First-principles data

cubic manganese aluminum (Pm$\bar{3}$m), (1 1 0)-oriented surface, 6.2 Å film by r2SCAN meta-GGA → work function 4.6 eV
rhombohedral BiO$_{12}$Sc$_6$ (R$\bar{3}$), (11$\bar{2}$0)-oriented surface, 9.4 Å film by HSEsol → work function 6.4 eV
Hf4GaAsN2 (P-6m2), (11-20) surface, 4.9 Å film by r2SCAN meta-GGA → work function 3.6 eV
tetragonal Au$_3$Ni (P4/mmm), (1 1 0)-oriented surface, 4.1 Å film by DFT (PBEsol) → work function 5.4 eV